DFT results

The point defect I_P in ZB indium(III) phosphide (net charge +2 e) was studied in HSE06, where its direction-independent on-site spring constant k of iodine equals 3.8 eV/Å².